First-principles data

| Crystal | Symmetry | Functional | S-wave velocity of the polycrystalline material [km s⁻¹] | θ_D^el [K] |
|---|---|---|---|---|
| Ga4InSb3Te3 | Pmm2 | DFT (PBEsol) | 1.772 | 186.5 |
| GaLaSiY | Amm2 | HSE06 hybrid DFT | 3.002 | 338.4 |
| Al3S4SbSe2 | Cm | DFT (PBEsol) | 2.052 | 230.9 |
| Bi4Rh4SSe3 | R3 | DFT (PBEsol) | 2.431 | 296.0 |
| GaInMgSc | Pmmm | HSE06 hybrid DFT | 3.104 | 375.5 |
| Nb2Mo2V3CrC4 | I4mm | SevenNet-0 (machine-learned potential) | 3.185 | 471.3 |
| AgCsKSb | Ama2 | DFT (PBEsol) | 1.198 | 120.0 |
| GeHfMgO5 | Cmc21 | MACE-MPA-0 (machine-learned potential) | 3.231 | 464.6 |
| AuCl2IK2Rb2 | P2/m | MACE-MPA-0 (machine-learned potential) | 1.399 | 136.2 |
| HgS2Se2Zn3 | Pmm2 | DFT-LDA | 2.139 | 256.5 |
| Cd3S3TeZn | Pmm2 | Stillinger-Weber (force field) | 2.646 | 296.9 |
| Cu2LiSSe3V | Cm | PET-OMat-S (machine-learned potential) | 1.657 | 192.3 |
| GeMg2O8SnZn2 | C2/m | MACE-MPA-0+D3(BJ) (machine-learned potential) | 3.588 | 534.5 |
| CdHgSe3TeZn2 | Cm | Stillinger-Weber (force field) | 2.058 | 229.2 |
| Y2Co2RhGe | C2/m | PET-OMat-S (machine-learned potential) | 2.372 | 310.7 |
| GaInSc2Sr2 | Imma | PET-MAD-S 1.6 (machine-learned potential) | 2.312 | 246.0 |